According to transition-state theory on optB88-vdW//r²SCAN+rVV10 (no better than guessing on published processes), the initial uptake of MoCl5 after the inhibitor CF3COOH (100 Pa; a layer with a one-molecule gap in each cell wherever it stays) on bare Mo(110) versus amorphous Si3N4 with 4.3 NH2 and 4.3 NH per nm² (precursor at 10 Pa) (remark: r2SCAN+rVV10 missed its lab check on sticking probabilities; first steps on ideal surfaces, not a film's selectivity; one patch of a glass that a learned potential made; the limits are for a further step that takes 1 s or no time; the slab has a lower form; this approach missed its lab check on selectivity; uptake on Mo(110) is rough; uptake on Si3N4 is rough) has a lower limit of the common logarithm of the Mo(110)-to-Si3N4 uptake-rate ratio at 250 °C of 2.4, a lower limit of the common logarithm of the Mo(110)-to-Si3N4 uptake-rate ratio at 400 °C of -1.0, an upper bound of log_10(r_Mo(110)/r_Si3N4), r = uptake rate, at 250 °C of 5.7 and an upper bound of log_10(r_Mo(110)/r_Si3N4), r = uptake rate, at 400 °C of 5.5.